Simulation summary

Si3H8* → SiH3SiHSiH3* + H* on Si-terminated tetragonal MoSi2(112) with 16.9 preadsorbed Si atoms/nm², simulation cell of 1.24 nm² in the surface plane / rev-vdW-DF2 (remark: the layer has a lower arrangement that the search missed; the surface itself rearranges; counts from the reactant's rearranged layer) / breaking Si-H bond distance at the TS 1.65 Å / abs(ν_imag) at the TS, rigid slab 36 cm^-1 / total net Bader charge of the adsorbed species in the TS geometry -0.30 e / E_ZPE(TS) − E_ZPE(IS) -0.06 eV
Ni/Si-terminated NiSi(111) with one Si atom 4.9 Å below the surface replaced by Al, indices refer to a cell with b < a < c / r2SCAN+rVV10 on rescaled rev-vdW-DF2 geometries (remark: the same calculation in rev-vdW-DF2 missed its lab check on pure metals) / substitutional energy of Al at the Si site (μ_Al and μ_Si from the pure solids) -0.06 eV